Relaxed structures from a DFT study of O on P's site at the P core of the 30° Shockley partial in GaP (F-43m)

They can include metastable forms and reference structures, such as a clean host or a free molecule. Learned potentials proposed many of the starting structures, and made any amorphous part.

The defect in the dipole's cell (Ga288OP287, charge +1), relaxed in r2SCAN:
576
Lattice="20.6184 -18.908 0.9328 19.5518 18.908 -0.8187 0 0 15.4207" pbc="T T T"
P 12.013 9.041 -0.344
Ga 27.624 9.843 -0.273
P 16.532 5.898 -0.175
Ga 25.444 6.678 -0.196
P 18.734 9.031 -0.156
P 25.413 9.041 -0.199
Ga 14.258 9.823 -0.223
P 14.283 12.189 -0.198
P 21.074 2.743 -0.067
Ga 16.608 3.545 -0.111
Ga 23.293 3.532 -0.092
P 23.226 5.891 -0.145
Ga 18.766 6.674 -0.143
Ga 20.961 9.81 -0.15
P 20.957 12.169 -0.115
Ga 23.174 12.949 -0.141
Ga 16.525 12.971 -0.125
P 23.197 15.307 -0.068
Ga 14.67 0.423 0.048
Ga 21.189 0.386 0.043
P 16.593 15.332 -0.041
Ga 18.834 16.132 -0.016
P 12.478 -0.383 0.134
Ga 12.795 -2.665 0.236
Ga 25.831 -2.748 0.228
P 28.168 -6.675 0.387
P 30.427 -3.449 0.388
Ga 10.209 -5.811 0.475
Ga 30.408 -5.836 0.48
O 9.97 -3.844 0.496
P 8.044 -6.712 0.578
Ga 5.843 -2.815 0.696
Ga 32.695 -2.699 0.826
P 5.923 -0.44 0.829
Ga 3.773 0.416 0.931
P 39.646 -0.407 1.062
Ga 37.441 0.397 1.119
P 32.87 -0.352 1.229
P 4.068 2.763 1.155
Ga 6.342 3.513 1.218
P 6.391 5.881 1.318
Ga 33.162 3.613 1.441
P 33.195 5.967 1.476
Ga 8.638 6.655 1.499
P 9.265 -0.706 1.606
P 10.982 2.678 1.626
P 30.953 2.892 1.608
Ga 28.758 6.736 1.61
P 28.735 9.088 1.632
Ga 10.892 9.858 1.558
Ga 13.211 3.525 1.738
P 13.158 5.885 1.659
P 26.56 5.906 1.723
Ga 15.398 6.675 1.739
P 15.381 9.037 1.718
Ga 24.291 9.8 1.739
P 17.726 2.748 1.84
P 24.408 2.747 1.839
Ga 19.953 3.53 1.849
Ga 26.618 3.541 1.775
P 19.882 5.886 1.792
Ga 22.107 6.666 1.784
P 22.072 9.023 1.774
Ga 17.618 9.819 1.77
P 17.631 12.181 1.805
P 24.269 12.155 1.772
Ga 19.86 12.966 1.825
P 28.89 -0.391 1.882
Ga 24.54 0.388 1.935
P 19.916 15.328 1.906
Ga 22.14 16.126 1.89
P 15.655 -0.391 2.034
P 22.326 -0.404 1.971
Ga 11.305 0.363 2.023
Ga 17.875 0.396 1.989
P 18.012 -16.141 2.121
Ga 20.235 -15.346 2.089
P 20.234 -3.545 2.104
Ga 22.462 -2.761 2.107
Ga 15.782 -2.745 2.116
P 20.296 -12.984 2.164
Ga 15.861 -12.18 2.221
Ga 22.527 -12.201 2.174
P 15.865 -9.821 2.245
P 22.549 -9.839 2.201
Ga 24.786 -9.059 2.245
Ga 18.088 -9.046 2.201
P 18.066 -6.685 2.185
P 24.779 -6.695 2.218
Ga 13.601 -5.937 2.248
Ga 20.293 -5.904 2.169
P 13.533 -3.568 2.219
P 26.975 -3.538 2.197
Ga 9.214 -3.026 2.15
Ga 29.207 -2.71 2.239
Ga 30.942 0.631 2.24
Ga 11.388 -9.015 2.342
Ga 27.015 -5.9 2.288
P 29.279 -9.872 2.391
P 31.532 -6.669 2.442
P 11.357 -6.626 2.358
Ga 6.921 -5.982 2.523
P 6.98 -3.638 2.546
Ga 7.232 0.337 2.642
Ga 33.784 -5.91 2.652
P 33.84 -3.547 2.736
Ga 36.105 -2.775 2.828
P 2.739 -0.413 2.861
Ga 0.538 0.402 2.918
P 36.339 -0.415 3.03
Ga 34.146 0.368 3.126
P 7.514 2.67 3.131
P 34.247 2.762 3.325
Ga 32.085 6.751 3.414
Ga 9.78 3.439 3.481
Ga 29.887 3.7 3.547
P 9.775 5.827 3.458
P 29.855 6.027 3.538
P 12.013 9.04 3.512
Ga 12.012 6.662 3.561
Ga 14.255 9.828 3.634
Ga 27.623 9.83 3.582
P 14.352 2.743 3.704
P 27.728 2.759 3.696
Ga 16.592 3.532 3.749
P 16.527 5.889 3.682
P 23.228 5.887 3.709
Ga 18.761 6.671 3.713
Ga 25.445 6.677 3.657
P 18.737 9.031 3.699
P 25.41 9.035 3.655
Ga 20.965 9.815 3.706
P 14.276 12.196 3.661
P 20.972 12.177 3.741
Ga 16.517 12.973 3.736
Ga 23.193 12.963 3.717
Ga 27.804 0.374 3.825
P 21.076 2.742 3.785
Ga 23.292 3.528 3.761
P 16.576 15.334 3.826
P 23.267 15.328 3.778
Ga 18.814 16.131 3.847
P 19.005 -0.401 3.909
P 25.608 -0.406 3.902
Ga 14.482 0.399 3.938
Ga 21.216 0.386 3.889
P 21.336 -16.139 4.011
Ga 23.575 -15.346 4.021
P 16.882 -3.547 4.046
Ga 19.108 -2.757 4.016
Ga 16.903 -15.346 4.065
P 16.959 -12.98 4.133
P 23.642 -12.986 4.105
Ga 19.182 -12.196 4.099
P 19.196 -9.832 4.127
Ga 21.426 -9.052 4.125
P 21.41 -6.691 4.106
Ga 16.946 -5.908 4.108
Ga 23.644 -5.912 4.13
P 23.588 -3.552 4.057
Ga 12.416 -2.76 4.147
Ga 25.819 -2.757 4.091
P 12.239 -0.415 4.054
Ga 25.886 -12.212 4.166
P 12.522 -9.8 4.244
P 25.917 -9.843 4.185
Ga 14.748 -9.046 4.179
P 14.724 -6.688 4.167
P 28.172 -6.671 4.241
P 30.443 -3.445 4.238
Ga 28.159 -9.05 4.291
Ga 10.254 -5.914 4.332
Ga 30.413 -5.834 4.333
P 10.215 -3.538 4.257
P 8.052 -6.725 4.428
Ga 5.949 -2.8 4.538
P 6.19 -0.436 4.643
Ga 32.733 -2.729 4.67
Ga 31.011 0.629 4.722
Ga 3.939 0.391 4.752
P 39.582 -0.408 4.934
Ga 37.381 0.401 5.003
P 4.094 2.752 5
P 33.062 -0.407 5.074
Ga 6.353 3.515 5.054
P 6.398 5.884 5.158
Ga 33.182 3.623 5.272
P 33.197 5.977 5.325
Ga 8.643 6.659 5.346
P 30.988 2.876 5.425
Ga 10.893 9.862 5.412
P 10.945 2.673 5.507
P 13.15 5.876 5.518
Ga 28.75 6.735 5.491
P 28.736 9.079 5.497
Ga 13.195 3.511 5.6
Ga 26.607 3.54 5.612
P 19.885 5.887 5.646
P 26.553 5.902 5.579
Ga 15.393 6.671 5.594
Ga 22.109 6.666 5.636
P 15.381 9.034 5.57
P 22.074 9.024 5.629
Ga 17.618 9.817 5.624
Ga 24.293 9.801 5.594
P 24.283 12.157 5.629
P 29.067 -0.34 5.727
P 17.731 2.748 5.692
P 24.399 2.744 5.695
Ga 19.955 3.53 5.702
P 17.636 12.179 5.657
Ga 19.866 12.968 5.675
P 19.932 15.33 5.748
Ga 22.16 16.133 5.726
P 15.675 -0.403 5.83
P 22.302 -0.409 5.842
Ga 17.882 0.394 5.811
Ga 24.507 0.384 5.816
Ga 20.224 -15.342 5.947
P 17.997 -16.137 5.981
P 20.29 -12.981 6.021
Ga 22.522 -12.194 6.03
P 18.057 -6.682 6.041
Ga 20.285 -5.906 6.025
P 13.566 -3.566 6.035
P 20.221 -3.547 5.96
P 26.996 -3.521 6.048
Ga 15.772 -2.758 5.968
Ga 22.45 -2.765 5.963
Ga 15.863 -12.175 6.074
P 15.86 -9.816 6.101
P 22.548 -9.832 6.056
Ga 24.788 -9.052 6.1
Ga 18.083 -9.043 6.057
P 24.785 -6.687 6.072
Ga 13.607 -5.926 6.103
Ga 27.025 -5.888 6.141
Ga 29.236 -2.677 6.086
Ga 11.171 0.372 6.056
P 29.281 -9.869 6.243
Ga 11.41 -9.078 6.198
P 11.401 -6.73 6.201
P 31.53 -6.666 6.299
Ga 6.943 -5.983 6.383
Ga 9.149 -2.892 6.356
Ga 33.78 -5.906 6.518
P 6.951 -3.636 6.458
P 33.828 -3.542 6.615
Ga 36.089 -2.761 6.697
P 2.769 -0.404 6.654
Ga 0.562 0.403 6.726
Ga 7.085 0.406 6.692
P 36.269 -0.395 6.927
Ga 34.057 0.433 7.049
P 7.464 2.733 7.013
P 9.157 -0.603 7.065
P 34.231 2.803 7.193
Ga 9.754 3.469 7.346
P 9.766 5.848 7.316
Ga 32.085 6.731 7.28
Ga 29.893 3.593 7.383
P 29.87 5.952 7.386
Ga 12.009 6.67 7.416
P 12.014 9.046 7.366
Ga 27.615 9.823 7.437
P 27.71 2.772 7.542
P 16.534 5.898 7.536
Ga 25.438 6.667 7.514
P 25.407 9.026 7.511
Ga 14.259 9.827 7.487
P 14.284 12.192 7.513
Ga 27.882 0.418 7.619
P 14.376 2.745 7.555
P 21.071 2.74 7.643
Ga 16.602 3.544 7.599
Ga 23.289 3.527 7.618
P 23.221 5.885 7.566
Ga 18.766 6.676 7.567
P 18.738 9.034 7.555
Ga 20.965 9.814 7.561
P 20.967 12.174 7.596
Ga 16.526 12.974 7.585
Ga 23.187 12.955 7.569
P 23.221 15.315 7.643
P 25.667 -0.396 7.728
P 16.598 15.335 7.67
Ga 18.842 16.134 7.697
P 12.476 -0.44 7.85
P 18.968 -0.4 7.771
Ga 14.63 0.404 7.76
Ga 21.185 0.383 7.753
P 21.342 -16.14 7.856
Ga 16.901 -15.339 7.929
Ga 23.581 -15.346 7.864
P 16.879 -3.544 7.906
P 23.594 -3.548 7.907
Ga 19.1 -2.757 7.876
Ga 25.828 -2.75 7.937
P 16.955 -12.974 7.992
P 23.644 -12.986 7.951
Ga 19.18 -12.193 7.957
Ga 25.889 -12.217 8.014
P 19.195 -9.83 7.982
P 25.917 -9.847 8.037
Ga 21.426 -9.05 7.981
Ga 14.742 -9.048 8.04
P 14.718 -6.688 8.03
P 21.411 -6.689 7.959
Ga 16.939 -5.904 7.97
Ga 23.646 -5.908 7.984
Ga 12.486 -2.805 7.982
P 12.52 -9.82 8.126
Ga 28.159 -9.052 8.145
P 28.168 -6.673 8.097
P 30.427 -3.448 8.098
Ga 10.305 -6.056 8.167
Ga 30.408 -5.835 8.19
P 10.34 -3.74 8.173
P 8.064 -6.743 8.284
Ga 5.87 -2.791 8.405
Ga 32.695 -2.697 8.537
P 5.911 -0.416 8.54
Ga 3.76 0.421 8.643
P 39.647 -0.406 8.774
Ga 37.442 0.398 8.83
P 32.871 -0.349 8.939
P 4.06 2.769 8.866
Ga 6.327 3.541 8.928
P 6.385 5.9 9.029
Ga 33.161 3.619 9.158
P 33.19 5.975 9.2
Ga 8.638 6.662 9.209
P 9.219 -0.609 9.333
P 10.988 2.701 9.333
P 30.952 2.893 9.321
Ga 28.755 6.727 9.321
P 28.738 9.074 9.344
Ga 10.893 9.861 9.269
Ga 13.215 3.536 9.44
P 13.162 5.895 9.368
P 26.557 5.899 9.433
Ga 15.402 6.681 9.448
P 15.385 9.042 9.428
Ga 24.296 9.806 9.447
P 17.726 2.748 9.549
P 24.407 2.744 9.549
Ga 26.616 3.536 9.486
P 19.884 5.888 9.503
Ga 22.108 6.668 9.494
P 22.076 9.027 9.484
Ga 17.621 9.823 9.48
P 17.635 12.184 9.514
P 24.291 12.164 9.478
Ga 19.864 12.969 9.532
P 28.89 -0.39 9.593
Ga 24.539 0.385 9.645
Ga 19.952 3.53 9.559
P 19.931 15.331 9.618
Ga 22.161 16.128 9.605
P 15.655 -0.398 9.737
P 22.326 -0.406 9.681
Ga 11.303 0.382 9.695
Ga 17.868 0.395 9.697
P 18.011 -16.139 9.831
Ga 20.235 -15.345 9.799
P 20.233 -3.546 9.81
Ga 15.776 -2.754 9.833
Ga 22.46 -2.763 9.816
P 20.295 -12.983 9.874
Ga 15.857 -12.177 9.935
Ga 22.527 -12.201 9.885
P 22.548 -9.838 9.911
Ga 18.083 -9.044 9.914
P 18.061 -6.685 9.896
P 24.778 -6.696 9.927
Ga 20.289 -5.905 9.88
P 13.57 -3.564 9.922
P 26.973 -3.538 9.906
Ga 29.206 -2.709 9.949
P 15.859 -9.819 9.959
Ga 24.786 -9.06 9.955
Ga 13.605 -5.924 9.97
Ga 27.014 -5.9 9.998
Ga 30.942 0.632 9.952
P 29.279 -9.866 10.101
Ga 11.411 -9.074 10.085
P 11.398 -6.724 10.111
Ga 9.191 -2.891 10.06
P 31.533 -6.667 10.153
Ga 6.952 -5.971 10.225
P 6.982 -3.619 10.28
Ga 7.22 0.388 10.343
Ga 33.784 -5.908 10.362
P 33.84 -3.545 10.445
Ga 36.106 -2.774 10.537
P 2.74 -0.411 10.578
Ga 0.539 0.402 10.632
P 36.34 -0.414 10.74
Ga 34.146 0.368 10.837
P 7.5 2.704 10.842
P 34.248 2.762 11.038
Ga 9.774 3.446 11.182
P 9.774 5.833 11.169
Ga 32.084 6.754 11.152
P 12.014 9.043 11.223
Ga 29.887 3.701 11.26
P 29.855 6.028 11.253
Ga 12.012 6.665 11.27
Ga 14.256 9.829 11.343
Ga 27.624 9.831 11.286
P 14.353 2.744 11.409
P 27.729 2.76 11.408
P 16.528 5.89 11.391
P 23.229 5.889 11.419
Ga 18.762 6.673 11.423
Ga 25.446 6.678 11.366
P 18.738 9.033 11.409
P 25.412 9.036 11.364
Ga 20.967 9.816 11.415
P 14.276 12.197 11.37
P 20.975 12.179 11.448
Ga 16.518 12.973 11.444
Ga 23.197 12.965 11.418
Ga 27.805 0.375 11.536
P 21.077 2.743 11.495
Ga 16.593 3.533 11.457
Ga 23.293 3.529 11.471
P 16.577 15.334 11.534
P 23.282 15.33 11.504
P 19.009 -0.401 11.616
P 25.608 -0.406 11.613
Ga 14.485 0.399 11.63
Ga 21.218 0.387 11.599
Ga 18.815 16.131 11.554
P 21.335 -16.139 11.722
Ga 23.573 -15.344 11.734
Ga 19.125 -2.757 11.73
P 12.24 -0.419 11.733
Ga 16.904 -15.346 11.776
P 16.959 -12.98 11.844
P 23.641 -12.985 11.817
Ga 19.183 -12.196 11.81
P 19.197 -9.833 11.837
Ga 21.427 -9.052 11.835
P 21.41 -6.691 11.815
Ga 16.95 -5.909 11.827
Ga 23.645 -5.912 11.841
P 23.589 -3.553 11.767
P 16.907 -3.55 11.751
Ga 12.428 -2.765 11.821
Ga 25.82 -2.757 11.801
Ga 25.885 -12.209 11.883
P 25.917 -9.841 11.898
Ga 14.748 -9.046 11.899
P 14.727 -6.689 11.888
P 30.442 -3.445 11.948
P 12.522 -9.796 12.009
Ga 28.159 -9.049 12.003
P 28.171 -6.67 11.952
Ga 10.257 -5.909 12.022
Ga 30.413 -5.833 12.043
P 8.056 -6.723 12.14
P 10.232 -3.532 12.121
Ga 5.97 -2.798 12.261
P 6.2 -0.436 12.346
Ga 32.733 -2.73 12.379
Ga 31.011 0.628 12.434
Ga 3.947 0.39 12.468
P 39.584 -0.408 12.646
Ga 37.382 0.4 12.714
P 4.095 2.751 12.712
P 33.062 -0.408 12.784
Ga 6.354 3.511 12.776
P 6.398 5.881 12.878
Ga 33.183 3.618 12.988
P 33.203 5.971 13.047
P 30.989 2.876 13.137
Ga 8.643 6.657 13.059
Ga 10.893 9.861 13.123
P 10.939 2.664 13.212
P 13.147 5.872 13.227
Ga 28.754 6.746 13.203
P 28.735 9.097 13.21
Ga 13.192 3.506 13.301
Ga 26.61 3.546 13.323
P 26.557 5.911 13.29
Ga 15.392 6.668 13.302
Ga 22.109 6.665 13.346
P 15.379 9.032 13.28
P 22.072 9.022 13.339
Ga 17.617 9.815 13.333
Ga 24.291 9.797 13.302
P 24.266 12.151 13.336
P 29.067 -0.34 13.438
P 24.402 2.748 13.405
P 17.733 2.75 13.401
Ga 19.958 3.531 13.412
P 19.885 5.887 13.356
P 17.634 12.177 13.366
Ga 19.864 12.966 13.382
Ga 22.151 16.131 13.434
P 15.682 -0.396 13.531
Ga 17.893 0.399 13.518
Ga 24.509 0.388 13.526
P 19.925 15.328 13.458
P 22.305 -0.407 13.552
P 17.999 -16.139 13.691
Ga 20.225 -15.343 13.659
P 20.291 -12.982 13.731
Ga 22.523 -12.194 13.743
Ga 20.293 -5.905 13.738
P 13.597 -3.572 13.709
P 20.232 -3.546 13.674
Ga 22.458 -2.763 13.676
Ga 15.823 -2.746 13.669
Ga 11.171 0.356 13.716
Ga 15.867 -12.177 13.787
P 15.866 -9.819 13.814
P 22.55 -9.832 13.767
Ga 24.789 -9.052 13.813
Ga 18.089 -9.045 13.77
P 18.066 -6.685 13.754
P 24.786 -6.687 13.784
Ga 13.609 -5.936 13.823
P 26.997 -3.521 13.759
Ga 29.236 -2.678 13.797
Ga 11.389 -9.005 13.946
Ga 27.025 -5.887 13.852
P 29.28 -9.871 13.955
P 31.529 -6.667 14.01
P 11.361 -6.614 13.966
Ga 6.919 -5.996 14.086
Ga 33.78 -5.907 14.228
P 6.968 -3.655 14.199
P 33.827 -3.543 14.324
Ga 9.21 -3.019 14.281
Ga 36.088 -2.763 14.405
P 2.773 -0.407 14.367
Ga 7.115 0.349 14.398
Ga 0.565 0.402 14.438
P 36.27 -0.399 14.637
P 7.48 2.69 14.721
P 9.207 -0.689 14.783
Ga 34.058 0.426 14.759
P 34.235 2.794 14.903
P 9.767 5.837 15.027
Ga 32.081 6.742 14.99
Ga 9.755 3.456 15.057
Ga 29.894 3.597 15.093
P 29.871 5.959 15.097
Ga 12.008 6.664 15.127
Ga 27.882 0.421 15.329
P 14.375 2.753 15.264
P 27.711 2.776 15.252
P 25.668 -0.394 15.439
P 18.971 -0.398 15.481
P 21.344 -16.141 15.568
Ga 16.903 -15.343 15.639
Ga 23.583 -15.349 15.577
P 16.889 -3.543 15.618
P 23.598 -3.546 15.621
Ga 19.113 -2.753 15.589
P 16.96 -12.978 15.702
P 23.645 -12.989 15.663
Ga 19.183 -12.195 15.668
Ga 25.891 -12.221 15.73
P 19.201 -9.832 15.693
Ga 21.43 -9.05 15.692
P 14.727 -6.688 15.741
P 21.416 -6.689 15.671
Ga 16.95 -5.906 15.68
Ga 23.65 -5.906 15.695
P 12.518 -9.799 15.837
P 25.918 -9.85 15.751
Ga 14.748 -9.051 15.751
Ga 28.159 -9.054 15.856
